Simulation summary

r²SCAN gives monoclinic BaSr3Mg (C2/m) a net magnetization of 0.006 T and a P(EF) of 16 %.
r²SCAN predicts that rhombohedral Am3O3S (R-3) has a net magnetization of 1.62 T and a P(EF) of 100 %.
r²SCAN gives tetragonal Fe3Pd4Cu (P4/mmm) a net magnetization of 1.15 T and a P(EF) of -58 %.
r²SCAN gives monoclinic Ca6As2NS (P2_1/c) a net magnetization of 0.048 T and a P(EF) of 96 %.
r²SCAN predicts that Y5IrIn4 (P4/mmm) has a net magnetization of 0.010 T and a P(EF) of 4 %.
r²SCAN predicts that Pd14CuAg (Amm2) has a net magnetization of 0.23 T and a P(EF) of -56 %.
r²SCAN predicts that TlRuSbO6 (P312) has a net magnetization of 0.21 T and a P(EF) of -93 %.
r²SCAN gives FeIr8 (I4/mmm) a net magnetization of 0.17 T and a P(EF) of 17 %.
r²SCAN+U+rVV10 predicts that TlSrTiCl6 (Cc) has a net magnetization of 0.050 T.
r²SCAN predicts that tetragonal CuGa3Cr8Se16 (P-4m2) has a net magnetization of 0.50 T and a P(EF) of 77 %.
r²SCAN+rVV10 predicts that trigonal Cs2AgRuCl6 (P-3m1) has a net magnetization of 0.043 T.
r²SCAN gives Cr5Te4Se4 (C2/m) a net magnetization of 0.56 T and a P(EF) of 57 %.
r²SCAN gives cubic NbFe4Zn (F-43m) a net magnetization of 1.08 T and a P(EF) of 32 %.
r²SCAN gives trigonal CeY2N3 (P-3m1) a net magnetization of 0.082 T and a P(EF) of 56 %.
r²SCAN+U gives monoclinic K3CdPu2O9 (Cm) a net magnetization of 0.051 T.
r²SCAN predicts that triclinic La13Al2 (P-1) has a net magnetization of 0.017 T and a P(EF) of 1 %.
r²SCAN predicts that tetragonal Sr2CuIO6 (I4/m) has a net magnetization of 0.009 T and a P(EF) of -71 %.
r²SCAN gives monoclinic Ca8Ga2Al (C2/m) a net magnetization of 0.028 T and a P(EF) of 55 %.
r²SCAN+rVV10 predicts that orthorhombic Ba2GeN (Pnma) has a net magnetization of 0.042 T and a P(EF) of -20 %.
r²SCAN gives triclinic AmB2O4Cl (P-1) a net magnetization of 0.68 T.
r²SCAN gives C16 Zr2Fe a net magnetization of 0.32 T and a P(EF) of -29 %.
r²SCAN+U gives LiMg2MnO4 (I-4m2) a net magnetization of 0.65 T and a P(EF) of 100 %.
r²SCAN gives trigonal Fe5Sn (P-3m1) a net magnetization of 1.93 T and a P(EF) of -36 %.
r²SCAN predicts that rhombohedral Ac6SbO12 (R-3) has a net magnetization of 0.035 T and a P(EF) of -94 %.